Computed values

| Crystal | Space group | Case | Theory | Remark | Result |
|---|---|---|---|---|---|
| ordered Hf0.5Zr0.5O2 | Pc, monoclinic | W substitutional on Hf paired with a F substitutional on O (W_Hf–F_O), polar orthorhombic phase, Hf and Zr in alternate (001) planes, charge -1, spin 1, on the O site with 2 Hf and 1 Zr at a mean 2.11 Å, about C1 symmetry, nucleus: F with 1 Zr at 2.29 Å, 1 Hf at 2.30 Å, 1 W at 2.32 Å and 2 O at 2.52 to 2.58 Å, part of the defect, 2.32 Å from the atom with the most spin | HSE06 hybrid DFT | - | net unpaired spin inside the atomic Voronoi polyhedron 0.044 electrons; PAW-sphere s spin population of the atom 0.001 electrons; integrated p spin density inside the atomic PAW sphere 0.004 electrons |
| the reaction Zr(N(CH3)2)* → Zr* + N(CH3)2* on Al-terminated D023-ZrAl3(110) | - | - | harmonic transition-state theory on optB88-vdW//rev-vdW-DF2 | the same calculation in rev-vdW-DF2 missed its lab check on barriers; the barrier may be too low, as DFT didn't follow the whole path; an earlier saddle may be higher | base-10 logarithm of the forward reaction rate constant in s⁻¹ at 200 °C 2.0; base-10 logarithm of the forward reaction rate constant in s⁻¹ at 300 °C 3.7; base-10 logarithm of the forward reaction rate constant in s⁻¹ at 400 °C 4.9; log10 k_b (s⁻¹ per site, unit coverages) at 300 °C 5.1 |
| gaseous furan | - | - | binary-encounter-Bethe (BEB) theory on G0W0 levels//ωB97X-D3(BJ) | not checked against measurements | k_ion (Maxwellian electrons, k_BT = 2 eV) 3.3e-16 m³/s; k_ion (Maxwellian electrons, k_BT = 3 eV) 2.3e-15 m³/s; k_ion (Maxwellian electrons, k_BT = 5 eV) 1.4e-14 m³/s; k_ion (Maxwellian electrons, k_BT = 10 eV) 7.1e-14 m³/s |
| Si-N bond scission by aqueous HF in SiF3-NHSiH3 (a model cluster for Si3N4) | - | no additional explicit H2O molecules, 1 mol/L etchant, associative route | DLPNO-CCSD(T)/CBS//B3LYP-D4 plus ωB97M-V/SMD solvation | this method missed its lab check; ωB97M-V's Si-N barriers are far below those from measured etch rates | ΔG‡ at 25 °C (maximum rise in G from the reactants or any prior minimum) 92.4 kJ/mol; log10 of the per-bond transition state theory rate in s⁻¹ at 25 °C in 1 M etchant -3.4 |
| rutile SnO2 | - | Ag substitutional on Sn (Ag_Sn), charge 0, spin 1/2, about C2h symmetry, nucleus: Sn with 6 O at 2.02 to 2.07 Å, 3.74 Å from the atom with the most spin, mean of 2 alike | PBEsol on HSE06 geometries | - | net unpaired spin inside the atomic Voronoi polyhedron 0.002 electrons |
| vapor-phase ligand metathesis of YCl3 with SiH2I2 giving YCl2I and SiH2ClI | - | - | transition-state theory with Eckart tunneling on CCSD(T)//ωB97X-D3(BJ) | not checked against measurements; its basis overbinds saddles with such heavy atoms, so the barrier is probably too low | log10(k_∞/cm³ molecule⁻¹ s⁻¹) at 100 °C -16.5; log10(k_∞/cm³ molecule⁻¹ s⁻¹) at 200 °C -16.2; log10(k_∞/cm³ molecule⁻¹ s⁻¹) at 300 °C -16.0; log10(k_∞/cm³ molecule⁻¹ s⁻¹) at 400 °C -15.8 |
| Pd adatom on a free-standing 1H-MoS2 monolayer with a single top-side S vacancy, biaxially stretched by 6% | - | at the top of the penetration barrier | r2SCAN+rVV10 | - | sheet deformation energy 1.98 eV |
| WCl5* → WCl4* + Cl* on H-precovered, Si-terminated tetragonal WSi2(112) (7.2 H/nm²) | - | 1.24 nm² of surface per periodic cell | optB88-vdW//rev-vdW-DF2 | the same calculation in rev-vdW-DF2 missed its lab check on clean surfaces' barriers; the surface itself rearranges; the layer rearranges into a higher form than its reference, and a lower one may exist | TS energy vs. gas-phase reactant -1.26 eV; ΔE_a,app (covered − clean), with gas-phase reference states 1.54 eV |
| SiMe3Cl adsorbed on bare WC(0001), ending in W | - | molecularly adsorbed at 1.14 per nm² | rev-vdW-DF2 | at best metastable, as a reacted form is lower in r2SCAN+rVV10 | shortest adsorbate–surface Cl–W distance 2.67 Å |
| tungsten-doped cubic SrTiO3 (space group Pm-3m), 6.25% Ti-site substitution, 1.0×10²¹ cm⁻³ | - | neutral dopants in a periodic supercell, undoped r2SCAN lattice parameters, without SOC | LAK on r2SCAN geometries | not checked against measurements | v_doped/v_undoped (band velocity at the Fermi surface, supercell folding corrected) 1.02; retained spectral weight (unfolded band, Fermi surface) 75 %; tungsten admixture in the band at the Fermi energy 8.7 %; projected weight of the undoped band on the atom to be replaced, at the Fermi surface 6.1 % |
| 2H-AlN | - | Zr substitutional on Al paired with a Hf substitutional on Al (Zr_Al–Hf_Al), charge -1, spin 1/2, about Cs symmetry, nucleus: Al with 4 N at 1.80 to 1.92 Å, 3.22 Å from the atom with the most spin, mean of 2 alike | DD-PBE0 on HSE06 geometries | - | ²⁷Al nuclear quadrupole coupling constant (NQCC) -4.96 MHz; net unpaired spin inside the atomic Voronoi polyhedron 0.006 electrons |
| a-In–Ga–Zn–O with cation ratio In:Ga:Zn = 5:1:3 | - | Zn atom (neighbours O at 1.87, 1.94, 2.05 and 2.14 Å; nearest metal Zn at 2.78 Å; 2.74 Å from the defect) at an O vacancy (charge +2; the missing O was bonded to 2 In and 2 Zn; nearest metals In at 2.3 Å, In at 2.5 Å, Zn at 2.5 Å, Zn at 2.7 Å and Zn at 2.8 Å) | LAK on r2SCAN geometries | such values missed their lab check; a learned potential made the glass; includes a lasting rearrangement of the glass; the sign means little, as η is near 1 | ⁶⁷Zn quadrupolar coupling constant C_Q -31.8 MHz; quadrupole asymmetry parameter η 0.94 |
| an extra Ge atom in organosilicate glass (SiCOH) with CH2 as a quarter of its bridges | - | charge 0, mean over cells | DD-PBE0 on r2SCAN geometries | not checked against measurements; the glass is a bond-switching model | migration barrier over 10 Å from the lowest-energy site 2.77 eV |
| the reactant complex of the gas-phase protolysis GeCl(OH)3 + H2O → Ge(OH)4 + HCl | - | singlet | PBE0-D3(BJ)//ωB97X-D3(BJ) | not checked against measurements | enthalpy change from the free reactants at 298 K -33.2 kJ/mol |
| diamond-cubic Ge | Fd-3m, cubic | substitutional S paired with substitutional Al (S_Ge–Al_Ge), at the measured lattice, charge 0, spin 1/2, about C3v symmetry, nucleus: Ge with 4 Ge at 2.45 Å, 6.1 Å from the atom with the most spin, mean of 6 alike | HSE06 hybrid DFT | the cell is far too small for this state; sensitive to the k-mesh | net unpaired spin inside the atomic Voronoi polyhedron 0.013 electrons; PAW-sphere s spin population of the atom 0.004 electrons; integrated p spin density inside the atomic PAW sphere 0.003 electrons |
| amorphous gallium-zinc oxide (1:1 Ga:Zn) | - | O atom (neighbours Ga at 1.81 Å (which has 4 O), Zn at 1.91 Å (4 O), Zn at 1.93 Å (4 O); 3.2 Å from the defect) at an O vacancy holding one H (charge +1; as H on metal; the missing O was bonded to 2 Ga and 1 Zn; nearest metals Ga at 1.8 Å, Ga at 1.9 Å, Zn at 2.6 Å, Zn at 2.9 Å and Ga at 3.3 Å) | HSE06 ΔSCF on r2SCAN geometries | not checked against measurements; a learned potential made the glass; without the cell's charged background, about 0.2 eV higher per unit of positive charge | core-electron binding energy shift ΔCEBE of O 1s from the O mean in the defect-free film -0.36 eV |